Simulation summary

Calculations on Mo3VS8 in Imm2 (uniaxial [001] strain of +1%) with GFN1-xTB (tight binding) (remark: doubtful: it relaxed to a cell whose proportions differ from the given one's by over 8%) yield a volume of 17.3 Å³/atom.